{"formula": "protolytic elimination of HCl from GeCl4 + CH3CH2OH to form GeCl3OCH2CH3 in the gas phase", "xc": "ωB97X-D3(BJ)", "r(Ge–Cl) of the reacting bond in the first reactant [Å]": 2.11, "MBO(Ge–Cl) for the reacting bond in the first reactant": 1.12, "q_Hirshfeld(Ge) in the first reactant [e]": 0.42, "second reactant's reacting H–O bond length [Å]": 0.96, "Mayer bond order of the reacting H-O bond in the second reactant": 0.98}
{"formula": "vapor-phase ligand metathesis of GeH2Cl2 with BH3 giving GeH3Cl and BH2Cl", "xc": "ωB97X-D3(BJ)", "r(Ge–Cl) of the reacting bond in the first reactant [Å]": 2.14, "MBO(Ge–Cl) for the reacting bond in the first reactant": 1.05, "q_Hirshfeld(Ge) in the first reactant [e]": 0.38, "second reactant's reacting B–H bond length [Å]": 1.20, "Mayer bond order of the reacting B-H bond in the second reactant": 0.98, "Hirshfeld partial charge on the B atom of the second reactant [e]": 0.18}